DFT results

Q: What does r²SCAN give for Cu4 Ge3 In1 Sr2 (No. 115)?
A: The distance between the nearest copper and germanium atoms is 2.46 Å, the distance between the nearest copper and indium atoms is 2.62 Å and the distance between the nearest strontium and germanium atoms is 3.26 Å.

Q: What does r²SCAN+rVV10 give for I6 Sc1 Th1 (No. 162)?
A: The 3d orbital population per Sc atom (occupied states) is 1.7, the barycentre of the filled part of the Sc 3d band referenced to the valence band edge Ev is -2.38 eV, the 6d orbital population per Th atom (occupied states) is 2.4, the 5f orbital population per Th atom (occupied states) is 0.6, the barycentre of the filled part of the Th 5f band referenced to the valence band edge Ev is -2.42 eV and the 5p orbital population per I atom (occupied states) is 5.2.

Task: estimate the r²SCAN result for Al8 Hf1 Mn4 (No. 139).
Answer: ε″ (interband, 3 eV) 13 and ε″ (interband, 5 eV) 12

Task: estimate the r²SCAN result for ordered PtCd0.5Zn0.5 (No. 123).
Answer: real dielectric function ε1(633 nm) -6.9 and imaginary part of the dielectric function at 633 nm 16

Q: What does r²SCAN give for Cu4 La2 Zn5 (No. 69)?
A: The La 5d partial density of states at the Fermi level per eV per La atom is 0.98, the La 4f partial density of states at the Fermi level per eV per La atom is 0.10, the Cu 3d partial density of states at the Fermi level per eV per Cu atom is 0.081 and the Zn 3d partial density of states at the Fermi level per eV per Zn atom is 0.008.

Q: What does r²SCAN+rVV10 give for Bi3 Ca7 N2 (No. 65)?
A: The Vzz(N) is -0.94 ×10²¹ V/m², the asymmetry parameter of the electric field gradient at N is 0.28, the abs(CQ) for N is 0.464 MHz and the highest-frequency N NQR line is 0.380 MHz.

Q: What does r²SCAN give for Sr2Pd6Sb (C2/m)?
A: The Vzz(Sr) is 1.52 ×10²¹ V/m², the asymmetry parameter of the electric field gradient at Sr is 0.01, the abs(CQ) for Sr is 11.2 MHz, the highest-frequency Sr NQR line is 1.87 MHz, the Vzz(Sb) is -8.02 ×10²¹ V/m² and the asymmetry parameter of the electric field gradient at Sb is 0.70.

Q: What does r²SCAN give for Au4 Ba2 Ga1 In3 (No. 115)?
A: The Ba 5d partial density of states at the Fermi level per eV per Ba atom is 0.69, the Au 5d partial density of states at the Fermi level per eV per Au atom is 0.090, the In 5s partial density of states at the Fermi level per eV per In atom is 0.055, the In 5p partial density of states at the Fermi level per eV per In atom is 0.76, the Ga 4s partial density of states at the Fermi level per eV per Ga atom is 0.059 and the Ga 4p partial density of states at the Fermi level per eV per Ga atom is 0.65.